{"formula": "hafnium zirconium niobium telluride HfZrNbTe6", "sg": "No. 156", "xc": "rev-vdW-DF2", "E_form [eV atom⁻¹]": -0.7}
{"formula": "Sr4CdCuP2As2", "sg": "No. 6", "xc": "SevenNet-l3i5 (machine-learned potential)", "E_form [eV atom⁻¹]": -0.8}
{"formula": "C40 TiSi2", "sg": "P6222", "xc": "rVV10", "E_form [eV atom⁻¹]": -0.4, "expt.": "TiSi2 (Fddd): formation enthalpy = -42.9 kcal/mol, or -0.62 eV/atom (298 K)"}
{"formula": "zinc silicide Zn2Si", "sg": "No. 225", "xc": "RPA@r2SCAN", "E_form [eV atom⁻¹]": 0.2}
{"formula": "Cu2In2SeSTe2", "sg": "No. 5", "xc": "PBEsol+D3", "remark": "doubtful: it includes the strain energy of another functional's geometry", "E_form [eV atom⁻¹]": -0.3}
{"formula": "tungsten vanadium nitride WV3N4", "sg": "No. 35", "xc": "DFT (r2SCAN)", "E_form [eV atom⁻¹]": -1.1}
{"formula": "intermetallic Cd2AgZn", "sg": "No. 6", "xc": "hybrid DFT (HSE06)", "E_form [eV atom⁻¹]": 0.0}
{"formula": "Pb2Ge7Si3", "sg": "No. 156", "xc": "DFT (PBEsol)", "E_form [eV atom⁻¹]": 0.2}
{"formula": "KGaSe2", "sg": "I-42d", "xc": "PET-MAD-S 1.6 (machine-learned potential)", "E_form [eV atom⁻¹]": -1.1}
{"formula": "In2AlNSb2", "sg": "No. 119", "xc": "PET-OMAD-S (machine-learned potential)", "E_form [eV atom⁻¹]": 0.1}
{"formula": "Hg4S2SeTe", "sg": "No. 8", "xc": "DFT (r2SCAN)", "E_form [eV atom⁻¹]": -0.2}
{"formula": "intermetallic MgZrCo4", "sg": "No. 216", "xc": "DFT (PBEsol)", "E_form [eV atom⁻¹]": -0.2}
{"formula": "HfZr4MoN6", "sg": "P3m1", "xc": "r2SCAN+SOC", "E_form [eV atom⁻¹]": -1.6}
{"formula": "tungsten vanadium carbide WVC2", "sg": "No. 25", "xc": "r2SCAN+SOC", "E_form [eV atom⁻¹]": -0.2}
{"formula": "intermetallic Ni3AuSn2", "sg": "No. 191", "xc": "DFT (LDA)", "remark": "doubtful: it includes the strain energy of another functional's geometry", "E_form [eV atom⁻¹]": -0.1}
{"formula": "intermetallic SrPd4Ag", "sg": "No. 216", "xc": "PET-OMAD-S (machine-learned potential)", "E_form [eV atom⁻¹]": -0.3}